First-principles data

r2SCAN+U gives FePO4 (space group I41/amd) a density of 4.26 g/cm³ and an energy above competing phases of 70 meV/atom. As measured, FePO4 (α, P3121) has a density of 3.05 g/cm³. r2SCAN predicts that C15 Ni2Sc has a density of 6.71 g/cm³, an energy above competing phases of -65 meV/atom, a cohesive energy of 4.93 eV/atom and a states at Fermi level of 0.63 per eV per atom. r2SCAN+U gives Li2FeP4O12 (space group Pc) a density of 2.83 g/cm³ and an energy above competing phases of 8 meV/atom. r2SCAN predicts that PdSi6 (space group P2_1/m, monoclinic) has a density of 3.51 g/cm³, an energy above competing phases of 100 meV/atom, a cohesive energy of 4.63 eV/atom and a states at Fermi level of 0.11 per eV per atom. r2SCAN predicts that Y5C3P (space group P6_3/mmc, hexagonal) has a density of 4.27 g/cm³, an energy above competing phases of 227 meV/atom, a cohesive energy of 5.74 eV/atom and a states at Fermi level of 0.37 per eV per atom. r2SCAN+rVV10 gives α-B2O3 (space group P3_121, trigonal) a density of 2.60 g/cm³ and a cohesive energy of 6.81 eV/atom. In experiments on B2O3 (P3121), the density is 2.56 g/cm³ (B2O3-I (hexagonal)) and the cohesive energy is 6.4718 eV per atom (hexagonal, 0 K). r2SCAN+U predicts that Ni3ZnO4 (space group I4/mmm, tetragonal) has a density of 6.83 g/cm³ and an energy above competing phases of 28 meV/atom. r2SCAN+U gives CuTi2MoO6 (space group Pmma) a density of 4.88 g/cm³, an energy above competing phases of 109 meV/atom and a states at Fermi level of 0.08 per eV per atom. r2SCAN predicts that Ni6NdCa (space group R3m, rhombohedral) has a density of 7.69 g/cm³, an energy above competing phases of 26 meV/atom and a states at Fermi level of 0.61 per eV per atom. r2SCAN+rVV10 predicts that SiN2O7 (space group P1) has a density of 2.20 g/cm³, an energy above competing phases of 17 meV/atom and a cohesive energy of 4.48 eV/atom. r2SCAN predicts that Zn3PtO5 (space group P-1) has a density of 6.91 g/cm³, an energy above competing phases of 150 meV/atom and a cohesive energy of 3.87 eV/atom. r2SCAN+rVV10 gives Sb2SiS5 (space group P-1, triclinic) a density of 3.31 g/cm³ and a cohesive energy of 3.67 eV/atom.